crystal; case; functional; remark; ΔE_B(Hf 4f7/2) relative to the substrate line [eV]; initial-state term of ΔE_B(Hf 4f7/2) relative to the substrate line [eV]; final-state component of the Hf 4f7/2 CLS (referenced to the substrate line) [eV]
clean (-111) face of HfO₂ in the monoclinic phase; "surface Hf atom (bonded to 5 O, and to F of the adsorbate; 1.0 Å below the adsorbate-free surface's top heavy atom) beside the adsorbed product of the step MoF6 → MoF5* + F*, at a coverage of 0.76/nm²"; r2SCAN ΔSCF on r2SCAN+rVV10 geometries; "its lab check passed, but had no case like this; the product may have lower forms; less sure for a transition metal in a compound"; 0.55; 0.37; 0.18